First-principles data

crystal	symmetry	functional	valence-band spin splitting [meV]	VB spin-splitting coefficient α [eV Å]	spin-orbit-induced spin splitting in the conduction band [meV]	linear spin-splitting coefficient of the conduction band [eV Å]
Rb3AlBi2	Ibam	r2SCAN+SOC	0.00	0.00	0.00	0.00